We ran PBEsol on CuNi3Co2 in P-3m1 and found that its B0 is 223 GPa.
We ran HSE06 on a Zn_V center in tetragonal VLaO4 in I41/amd (1 in every 6 substituted) and found that its substitution energy E_sub is 12.4 eV.
We ran SOGGA on Ni substituting for Cu (site 1 of 4) in PdAu2Cu4Sn5 in P3m1 (1 in 12) (remark: doubtful: it includes the strain energy of another functional's geometry) and found that its substitution energy E_sub is -0.6 eV.
We ran rev-vdW-DF2 on NiPtRhW (100) in I-4m2 (9.5 Å thick film) (remark: doubtful: it includes the strain energy of another functional's geometry) and found that its surface energy σ is 3.1 J/m2.
When undoped Mg2SiO4 (forsterite, Pnma) is measured, the band gap is 8.7 eV (300 K, normal-incidence specular reflectance). When a N_O center in Mg2SiO4 in I-42d (1 in every 24 substituted) is calculated with HSE06, the theoretical largest gap near EF is 3.347 eV, the theoretical gap between the highest occupied and lowest unoccupied levels is 3.347 eV, the net spin magnetic moment per cell is 1 μ_B and the largest local spin magnetic moment μ_spin is 0.609 μ_B.
We ran HSE06 on a V_Ti^{×} center (10-fold site) in Ir2Ti3Si3 in Cmcm (48-atom cell, chemical potentials of the pure elements) (remark: doubtful: it includes the strain energy of another functional's geometry) and found that its defect formation energy is 3.4 eV.
We ran PBE0-1/3 on a S_O center in Ca6Ge2O in P21/c (1 in every 4 substituted) and found that its theoretical largest gap near EF is 1.653 eV and its theoretical gap between the highest occupied and lowest unoccupied levels is 1.653 eV.
We ran HSE06 on Ir2MnHf3 (110) in P4/mmm (6.9 Å thick film) and found that its density of states N(E) averaged over approximately EF ± 0.2 eV is 0.353 states/eV per atom, its spin polarisation of the electronic states near the Fermi level is -1.05 % and its largest local spin magnetic moment μ_spin is 4.344 μ_B.
We ran HSE06 on Zn2MgP2 (11-20) in P-3m1 (7.8 Å thick film) and found that its theoretical bandgap energy is 1.6 eV.
We ran HSE06 on Ru2CoNi2Al3 in R3m (remark: doubtful: it includes the strain energy of another functional's geometry) and found that its ΔEf is -0.6 eV atom⁻¹.
We ran PBEsol on Sn2AuCo3 (10-10) in P-3m1 (3.7 Å thick film) (remark: doubtful) and found that its density of states N(E) averaged over approximately EF ± 0.2 eV is 1.549 states/eV per atom.
We ran PBEsol on Sn5GaAu4Pt2 in P1 (closely spaced impurity pair) and found that its density of states N(E) averaged over approximately EF ± 0.4 eV is 0.386 states/eV per atom and its pairwise interaction energy ΔE_int (positive = repulsive) is -0.086 eV.
We ran r2SCAN on an Ir_Pt center (10-fold site) in Pt2MoSi3 in Pmc21 (1 in every 8 substituted) and found that its density of states N(E) averaged over approximately EF ± 0.4 eV is 0.182 states/eV per atom.
We ran rev-vdW-DF2 on IrTa3Zr2 in P63/mmc and found that its density of states N(E) averaged over approximately EF ± 0.4 eV is 0.767 states/eV per atom.
We ran r²SCAN+D3(BJ) on a S_Ag^{×} center in AgMgCsS2 in Cmme (30-atom cell, chemical potentials of the pure elements) (remark: doubtful: it includes the strain energy of another functional's geometry) and found that its defect formation energy is 1.2 eV.
We ran HISS on an O_i^{×} center in AgIrRu6 in P4/mmm (simulation box of 32 atoms) and found that its density of states N(E) averaged over approximately EF ± 0.4 eV is 0.773 states/eV per atom.
We ran HSE06 on a V_Sc^{×} center (next to 7 Ag, 1 Bi and 6 Sc) in BiAg5Sc6 in Immm (simulation box of 24 atoms) and found that its density of states N(E) averaged over approximately EF ± 0.4 eV is 0.589 states/eV per atom.
When In2CuLa in Cmcm is calculated with HISS, the theoretical bandgap energy is 0.0 eV.
When a Pd_Hf^{×} center in Pd6FeHf in P4/mmm (simulation box of 32 atoms) is calculated with r2SCAN, the density of states N(E) averaged over approximately EF ± 0.4 eV is 0.667 states/eV per atom, the spin polarisation of the electronic states near the Fermi level is -17.09 %, the net spin magnetic moment per cell is 17.27 μ_B and the largest local spin magnetic moment μ_spin is 3.639 μ_B.
When Mo3TaTi (110) in Fmm2 (10.4 Å thick film) is calculated with EAM (force field), the surface energy σ is 2.3 J/m2.
We ran TASK on ZrRb2Br6 in Fm-3m and found that its theoretical min. direct gap is 3.862 eV.
When CoLiRb2Cl6 (11-20) in P-3m1 (6.8 Å thick film) is calculated with r²SCAN+rVV10, the surface energy σ is 0.3 J/m2.
We ran LDA on a neutral Sn vacancy (site 2 of 3) in Sn3Ge5 in Pmm2 (32-atom cell) and found that its density of states N(E) averaged over approximately EF ± 0.4 eV is 0.229 states/eV per atom.
We ran HSE06 on AgRh2Zr2 (100) in P4/mbm (11.2 Å thick film) (remark: doubtful) and found that its density of states N(E) averaged over approximately EF ± 0.2 eV is 0.645 states/eV per atom.